With HSE, we obtain for monoclinic Li4TaBiNb2O12 (#5) (remark: doubtful: it includes the strain energy of another functional's geometry) an enthalpy of mixing ΔH_mix from the C2/m end members Li2TaNbO6 and Li2BiNbO6 of 19.06 meV per atom.